DFT results

Q: What does r2SCAN+rVV10 give for CoCp2 adsorbed on amorphous HfO2 with 6.7 F per nm² (coverage 0.84 per nm², intact) (remark: one small patch, and a learned potential made the glass; the surface is metastable, as it has a lower form)?
A: The Bader charge on the adsorbate (net, positive for electron loss) is 0.09 e, the shift in the local vacuum level above the surface upon adsorption is -0.79 eV and the absolute Hirshfeld spin moment of the adsorbate is 0.96 Bohr magnetons.

Q: What does rev-vdW-DF2 give for CH3CH(CH3)NC(CH2)NCH(CH3)CH3 adsorbed on Co/Si-terminated CoSi2(110)?
A: The Bader charge on the adsorbate (net) is -1.42 e, the adsorption-induced work function change at a coverage of one adsorbate per 1.62 nm² is -1.00 eV and the highest harmonic wavenumber of the adsorbate is 3095 1/cm.

Q: What does rev-vdW-DF2 give for CH3N(CH2)CH3* on Al-terminated Ni2Al3(10-11)?
A: The Bader charge on the adsorbate (net) is -0.85 e, the adsorption-induced work function change at a coverage of one adsorbate per 1.21 nm² is -0.63 eV and the highest harmonic wavenumber of the adsorbate is 3013 1/cm.

Q: What does r2SCAN+rVV10 give for SF6/Al(111), clean surface (coverage 0.91 per nm², intact) (remark: at best metastable, as a reacted form is lower in r2SCAN+rVV10; some Bader basins are ill defined)?
A: The Bader charge on the adsorbate (net, positive for electron loss) is -0.05 e.

Task: estimate the r2SCAN+rVV10 result for CH4 adsorbed on bare rutile GeO2(110) (coverage 0.93 per nm², intact).
Answer: Bader charge on the adsorbate (net, positive for electron loss) 0.02 e and shift in the local vacuum level above the surface upon adsorption -0.21 eV

Task: estimate the r2SCAN+rVV10 result for adsorption structure of Si2H6 on bare, non-hydroxylated β-Si3N4(0001) (coverage 0.67 per nm², intact) (remark: the surface is metastable, as it has a lower form; at best metastable, as a reacted form is lower in r2SCAN+rVV10; some Bader basins are ill defined).
Answer: Bader charge on the adsorbate (net, positive for electron loss) 0.01 e

Task: estimate the rev-vdW-DF2 result for CH3C(C)NC on Al/Co-terminated CoAl(110) in the presence of preadsorbed iodine (2.2 × 10¹⁴ atoms/cm²) (0.91 nm² cell).
Answer: Bader charge on the adsorbate (net) -1.66 e, work function shift upon adsorption -0.19 eV and highest harmonic wavenumber of the adsorbate 3035 1/cm

Task: estimate the r2SCAN+rVV10 result for SiMe3(NMe2) adsorbed on bare Ag(111) (coverage 0.87 per nm², intact).
Answer: Bader charge on the adsorbate (net, positive for electron loss) -0.01 e and Δφ upon adsorption -0.85 eV